## ScMnB4 in No. 55
DFT (PBE) results
a-axis length: 5.783 Å
lattice constant b: 11.17 Å
lattice parameter c: 3.257 Å